{"compound": "Li₂NiO₃", "space_group": "C2/m", "system": "(010)-oriented surface, 8.4 Å thick", "method": "HSE06 hybrid DFT", "remark": "doubtful: differences from other cells or methods may come from unequal k-meshes, smearings or other settings", "electron affinity χ [eV]": 5.31}
{"compound": "CaMg₄Ag₂", "space_group": "P4₂/mnm", "system": "(001)-oriented surface, 6.8 Å thick", "method": "r2SCAN meta-GGA", "mean distance to the closest neighbouring atom [Å]": 2.840, "extent of the slab's atomic coordinates along the surface normal [Å]": 4.475, "minimum interatomic distance [Å]": 2.742}